Computed values

We ran r2SCAN+rVV10 on the band of the torsion of OH bonded to Si (one mode per cell) at the reacting site after the step O-H* + SiMe3(OEt) → O-SiMe2(OEt)* + CH4 on α-cristobalite SiO2(101) with 4.9 single silanols per nm² (1.6 nm² cell) (remark: such values missed their lab check in r2SCAN+rVV10; the product may have lower forms; less sure, as it couples to atoms that were held) and found that its vibrational frequency in the harmonic approximation is 624 cm⁻¹ and its harmonic band position after H → D exchange is 450 cm⁻¹.
When the band of the Al-Cl stretch of Cl bonded to Al (one mode per cell) at the reacting site after the step O-AlCl2* + H2O → O-AlCl(OH)* + HCl (earlier: AlCl3 monomer binds at O-H and loses Cl as HCl) on amorphous InGaZnO₄ with 6.9 OH/nm² (in-plane cell area of 1.2 nm²) is calculated with r2SCAN+rVV10 (remark: such values missed their lab check in r2SCAN+rVV10; one small patch, and a learned potential made the glass; noisy force constants; the product may have lower forms), the vibrational frequency in the harmonic approximation is 529 cm⁻¹ and the harmonic band position after H → D exchange is 514 cm⁻¹.
When interstitial N next to interstitial N in wurtzite AlN in P63mc (charge -2, Cs symmetry, local vibrational mode: the highest of 2) is calculated with HSE06 at r2SCAN's lattice, the vibrational frequency in the harmonic approximation is 1093 cm⁻¹.
We ran PBEsol at r2SCAN's lattice on B on Ga's site next to Sn on Ga's site in wurtzite GaN in P63mc (charge +1, C1 symmetry, local vibrational mode: the 3rd highest of 7) (remark: may lie within the host's longitudinal optical band) and found that its vibrational frequency in the harmonic approximation is 737 cm⁻¹.
When the N–Mg complex (N_{O}–Mg_{Al}) in α-aluminum(III) oxide (charge +3, C1 symmetry, local vibrational mode: the highest of 2) is calculated with RPBE at r2SCAN's lattice (remark: its lab check passed, but had no case like this), the vibrational frequency in the harmonic approximation is 1082 cm⁻¹.
When the band of the rock of CH3 bonded to N (mixed with the umbrella of CH3 bonded to Si; the higher in wavenumber of 2 such; one mode per cell) at the reacting site after the step SiMe3(NMe2) → SiMe3* + NMe2* on bare GaAs(110) (1.4 nm² cell) is calculated with r2SCAN+rVV10 (remark: the product may have lower forms), the vibrational frequency in the harmonic approximation is 1265 cm⁻¹.
When the band of the rock of NH2 bonded to Si (mixed with the motion of the slab's own bonds; the higher in wavenumber of 2 such; one mode per cell) at the reacting site before the step N-H* + HfCl4 → N-HfCl3* + HCl on amorphous Si₃N₄ surface terminated with 4.3 NH₂ and 4.3 NH groups per nm² (in-plane cell area of 1.2 nm²) is calculated with r2SCAN+rVV10 (remark: such values missed their lab check in r2SCAN+rVV10; one small patch, and a learned potential made the glass), the vibrational frequency in the harmonic approximation is 951 cm⁻¹ and the harmonic band position after H → D exchange is 729 cm⁻¹.
We ran r2SCAN+rVV10 on the band of the antisymmetric deformation of CH3 bonded to Pt (6 modes per cell) at the reacting site after the step Pt(MeCp)Me3 → C9H15Pt* + H* (Pt(MeCp)Me3 dissociates at a C-H bond of the ring's methyl) on pristine Ru(0001) (in-plane cell area of 1.0 nm²) (remark: such values missed their lab check in r2SCAN+rVV10; the product may have lower forms) and found that its mean harmonic wavenumber weighted by IR intensity is 1444 cm⁻¹ and its harmonic band position after H → D exchange is 1049 cm⁻¹.
We ran r2SCAN meta-GGA on the H–Sc complex (Hᵢ–Sc_{Hf}) in ferroelectric orthorhombic hafnium(IV) oxide (charge -2, C1 symmetry, local vibrational mode: the highest of 3) and found that its vibrational frequency in the harmonic approximation is 1567 cm⁻¹ and its wavenumber ν̃ in the harmonic approximation for ²H on the defect's H site is 1119 cm⁻¹.
When the band of the antisymmetric C-H stretch of CH3 bonded to N (the lower in wavenumber of 2 such; 9 modes per cell) at the reacting site after the step Ge-H* + Hf(NMe2)4 → Ge-Hf(NMe2)3* + HNMe2 on hydrogen-terminated germanium (111) with one hydrogen atom on every surface atom (in-plane cell area of 1.2 nm²) is calculated with r2SCAN+rVV10 (remark: the product may have lower forms), the mean harmonic wavenumber weighted by IR intensity is 2995 cm⁻¹, the band position with Morse anharmonic correction is 2866 cm⁻¹ and the harmonic band position after H → D exchange is 2219 cm⁻¹.
We ran rev-vdW-DF2 on the band of the Ge-H stretch of GeH3 bonded to Si (the higher in wavenumber of 2 such; one mode per cell) at the reacting site after the step GeH4(g) → GeH3* + H* (at the two atoms of one dimer (bare Si and bare Sn)) on clean Si(001)-2×1 (2.4 nm² cell) (remark: the product may have lower forms) and found that its vibrational frequency in the harmonic approximation is 2058 cm⁻¹.
We ran RPBE at r2SCAN's lattice on the Zr–Al complex (Zr_{La}–Al_{La}) in hexagonal lanthanum sesquioxide (charge +1, C1 but nearly Cs symmetry, local vibrational mode: the 2nd highest of 4 found about its light atoms) (remark: its lab check passed, but had no case like this) and found that its vibrational frequency in the harmonic approximation is 677 cm⁻¹.